Simulation summary

## amorphous In-Zn oxide (In:Zn = 1:2), In atom (bonded to 4 O and 1 H; to 6 O without the defect; 1.77 Å from the defect) at an O vacancy holding one H (charge -1; as H on metal; the missing O was bonded to 3 In and 2 Zn; nearest metals In at 1.8 Å, Zn at 2.1 Å, In at 2.3 Å, In at 2.8 Å and Zn at 2.9 Å)
r2SCAN results
remark: not checked against measurements; a learned potential made the glass; it may ionize in a larger cell; metals trap two of the electrons, and in HSE06 such forms are almost never as stable as charge +1; without the cell's charged background, about 0.2 eV higher per unit of positive charge; with the core hole its sign may differ
initial-state indium 1s core-electron binding energy minus its mean value in the film without defects: 0.89 eV
defect-induced initial-state shift in the In 1s binding energy of the same atom: 0.99 eV

## amorphous In-Zn-O with In:Zn = 2:1, In atom (bonded to 5 O and 1 H; to 6 O without the defect; 2.15 Å from the defect) at an O vacancy holding one H (charge +1; as H on metal; the missing O was bonded to 3 In; nearest metals In at 2.0 Å, In at 2.3 Å, In at 2.4 Å, In at 3.1 Å and In at 3.2 Å)
r2SCAN results
remark: not checked against measurements; a learned potential made the glass; the structure isn't a minimum in HSE06; without the cell's charged background, about 0.2 eV higher per unit of positive charge; with the core hole its sign may differ
initial-state indium 1s core-electron binding energy minus its mean value in the film without defects: 0.39 eV
defect-induced initial-state shift in the In 1s binding energy of the same atom: 0.48 eV

## amorphous In-Ga-Zn oxide (In:Ga:Zn = 5:1:3), In atom (bonded to 5 O; 3.93 Å from the defect) at an O vacancy holding one H (charge -1; as H on metal; the missing O was bonded to 3 In and 1 Zn; nearest metals In at 2.0 Å, In at 2.0 Å, Zn at 2.3 Å, In at 2.5 Å and In at 3.7 Å)
r2SCAN results
remark: not checked against measurements; a learned potential made the glass; it may ionize in a larger cell; metals trap two of the electrons, and in HSE06 such forms are almost never as stable as charge +1; without the cell's charged background, about 0.2 eV higher per unit of positive charge; with the core hole its sign may differ
initial-state indium 1s core-electron binding energy minus its mean value in the film without defects: 0.52 eV
defect-induced initial-state shift in the In 1s binding energy of the same atom: -0.03 eV

## a-InGaZnO (In:Ga:Zn = 3:1:1), In atom (bonded to 4 O; to 5 O without the defect; 2.24 Å from the defect) at an O vacancy (charge 0; the missing O was bonded to 2 In and 1 Ga; nearest metals In at 1.6 Å, Ga at 1.7 Å, In at 2.2 Å, In at 3.1 Å and Zn at 3.5 Å)
r2SCAN results
remark: not checked against measurements; a learned potential made the glass; with the core hole its sign may differ
initial-state indium 1s core-electron binding energy minus its mean value in the film without defects: 0.56 eV
defect-induced initial-state shift in the In 1s binding energy of the same atom: 0.38 eV